Calculated properties

| compound | symmetry | system | functional | mean distance from H to 2 La neighbours (for the defect's H, 70-site cell, one k-point) [Å] |
|---|---|---|---|---|
| hexagonal La2O3 | P-3m1 | Hf on La's site next to interstitial H, charge 0, at a 4-fold site of O, Cs symmetry | HSE06 at r2SCAN's lattice | 2.480 |